Computed values

When TiMoB3 [Cmcm, No. 63] is calculated with optB88-vdW, the N(E) within ~0.2 eV of E_F is 0.403 states/eV per atom.
We ran DFT-PBE on Ge3Sn3N8 [Pm, No. 6] (+2% [001] uniaxial strain) and found that its electron band mass is 0.13 m_e.